Cd2SrP2 in P-3m1, #164 was studied in HSE06 with spin-orbit coupling where it matters, at 300 K, where its HSE06 density-of-states hole mass mdh equals 0.51 m_e. Ag2GeS3 in Cmc21, #36 was studied in HSE06 with spin-orbit coupling where it matters, at 300 K, where its HSE06 density-of-states hole mass mdh equals 1.78 m_e. Within HSE06 with spin-orbit coupling where it matters, at 300 K, GaIn7As8 in F-43m, #216 is found to have a HSE06 density-of-states hole mass mdh of 0.67 m_e. Within HSE06 with spin-orbit coupling where it matters, at 300 K, InCuTeS in Cc, #9 (carriers: holes) is found to have a HSE06 density-of-states hole mass mdh of 0.62 m_e. Within HSE06 with spin-orbit coupling where it matters, at 300 K, HgCuAgSiSe4 in I-4, #82 is found to have a HSE06 density-of-states hole mass mdh of 0.83 m_e. Within HSE06 with spin-orbit coupling where it matters, at 300 K, AgSbS in Pnma, #62 is found to have a HSE06 density-of-states hole mass mdh of 0.41 m_e. Within HSE06 with spin-orbit coupling where it matters, at 300 K, OsSbTe in P21/c is found to have a HSE06 density-of-states hole mass mdh of 1.81 m_e. Within HSE06 with spin-orbit coupling where it matters, at 300 K, PtGeS in Pca21, #29 is found to have a HSE06 density-of-states hole mass mdh of 0.94 m_e.